Computed values

Task: estimate the r²SCAN+rVV10 result for the band of the bend of SiH bonded to three Si (2 modes per cell) at the reacting site after the step GeH4(g) → GeH3* + H* (at an adatom and the nearest rest atom (bare Si and bare Si)) on clean Si(111)-2×2 with adatoms (1.5 nm² cell) (remark: not checked against measurements; this method's intensities are noisy on Si and Ge, and weak ones by twofold or more; the product may have lower forms).
Answer: infrared intensity (per cell, field normal to the surface) 0.0 km/mol

Task: estimate the HSE06 on r²SCAN geometries result for SiC (polytype 3C, space group F-43m, dopant Sb, Si-site dopant occupancy 6.25%, concentration 3.0×10²¹ cm⁻³) (neutral dopants on a regular lattice, r2SCAN cell of the dopant-free crystal, SOC off) (remark: not checked against measurements).
Answer: Fermi level above the conduction band edge (undoped host with as many electrons in rigid bands) 0.983 eV and density of states at the Fermi level (undoped host with as many electrons in rigid bands) 5.4e+21 per eV per cm³

Task: estimate the r²SCAN-D4//ωB97X-D3(BJ) result for gaseous AuO⁻ (singlet, anion of: gold monoxide).
Answer: electronic energy of the triplet relative to the singlet 0.29 eV

Task: estimate the r2SCAN meta-GGA result for an O atom (bonded to 2 In and 2 Zn; 3.40 Å from the defect) at interstitial H (charge +1; as a hydroxyl; nearest metals Zn at 2.3 Å, Zn at 2.6 Å, Zn at 2.7 Å, In at 2.8 Å and In at 2.8 Å) in non-crystalline In–Ga–Zn oxide with [In]:[Ga]:[Zn] = 4:2:3 (remark: such values missed their lab check; a learned potential made the glass; the sign means little, as η is near 1).
Answer: quadrupole coupling C_Q of ¹⁷O 2.91 MHz and field-gradient asymmetry η 0.92

Q: What does HSE06//r²SCAN+rVV10 give for the reaction HF(g) → HF(surface, split or whole) on restructured a-Al2O3 with OH groups after adsorption of 0.9 HF molecules per nm² (cell area 1.11 nm²) (remark: not checked against measurements; a rebuilt layer, which a real surface needn't reach; one patch of a glass that a learned potential made)?
A: The mean reaction energy (from zero up to this coverage) is -1.76 eV.

Q: What does r2SCAN meta-GGA give for F in an interstitial position in monoclinic InGaZnO4 (IGZO) (No. 10) (ordered cation arrangement, net magnetization 3 μB (q = +2), 2 μB (q = +1), local-minimum rather than ground-state structure for q = +1) (remark: the same atoms are lower as another defect; one charge would lose its carrier to a band; depends on the cell's size; from an extrapolated curve; such barriers missed their lab check, and real ones can be far lower)?
A: The classical capture barrier from the configuration-coordinate curves (hole capture at charge +1) is 0.36 eV.

Task: estimate the r²SCAN-D4//ωB97X-D3(BJ) result for the gas-phase ion-pair formation e⁻ + Ge(OH)(OiPr) → Ge(OiPr)⁺ + OH⁻ + e⁻ (remark: not checked against measurements).
Answer: thermochemical threshold energy at 0 K 9.17 eV

Task: estimate the r²SCAN+rVV10 result for tetragonal ZrO2 (P42/nmc) whose cation sites are 6.25% La and 6.25% Ga and whose O sites are 3.12% vacant for charge compensation (fully relaxed, single Zr28La2Ga2O62 SQS) (remark: this method missed its lab check; the polar phase is strongly distorted).
Answer: energy relative to the polar Pca21 phase -34.0 meV per formula unit

Q: What does r²SCAN + T-matrix and Boltzmann transport give for Ti at the Ga position in α-gallium(III) oxide (charge state +1, free-carrier scattering neglected, directionally averaged) (remark: this method missed its lab check on dopants that give free carriers; the defect's scattering is probably a little low)?
A: The lattice thermal conductivity at 300 K (1e17 defects/cm³) is 16.3 W/(m K), the lattice thermal conductivity at 300 K (1e18 defects/cm³) is 16.3 W/(m K), the lattice thermal conductivity at 300 K (1e19 defects/cm³) is 16.3 W/(m K), the lattice thermal conductivity at 300 K (1e20 defects/cm³) is 15.8 W/(m K) and the lattice thermal conductivity at 300 K (1e21 defects/cm³) is 12.9 W/(m K).

Task: estimate the scalar-relativistic LDA result for an isolated pair of neutral K and La atoms (lowest electronic state found, head-on collision, by centre-of-mass energy) (remark: not checked against measurements).
Answer: distance of closest approach (at 1 eV) 2.309 Å, distance of closest approach (at 3 eV) 2.094 Å, distance of closest approach (at 10 eV) 1.794 Å, distance of closest approach (at 30 eV) 1.479 Å, distance of closest approach (at 100 eV) 1.144 Å and distance of closest approach (at 300 eV) 0.861 Å

Q: What does RPBE//r²SCAN+rVV10 give for the etch step *WCl3 + *Cl → WCl4(g) (the W is an adatom, and takes Cl from the terrace) on W(110) with 0.9 Cl per nm² on its terrace (1.13 nm² cell) (remark: not checked against measurements; a structure isn't fully relaxed)?
A: The reaction energy (to the adsorbed product in its lowest form found) is 0.81 eV.

Task: estimate the PBEsol on rescaled r²SCAN geometries result for a free-standing 1.21 nm diameter [100] nanowire of Rh (Fm-3m) (32 atoms per repeat) (remark: not checked against measurements).
Answer: excess energy over the bulk crystal (0 K) 0.843 eV/atom and excess energy per nominal surface area (0 K) 3.02 J/m²